reaction Ni(CH2CHCH2)(Cp)* → Ni(Cp)* + CH2CHCH2* on Al/Ni-terminated NiAl(110) precovered with 5.3 CH3 per nm², 0.94 nm² surface supercell | rev-vdW-DF2 (remark: this method missed its lab check on clean surfaces' barriers; DFT didn't follow the whole path) | activation barrier from the adsorbed reactant: 1.12 eV | energy of the transition state relative to the gas-phase reactant: 0.46 eV